Computed values

diffusion of the pair of substitutional Cl and a vacancy on Si sites along the Σ3 (112)[1-10] symmetric tilt grain boundary in fluorite CoSi2 by RPBE (remark: not checked against measurements) => energy change on moving the defect from bulk CoSi2 to the boundary (negative if energetically favourable) -1.47 eV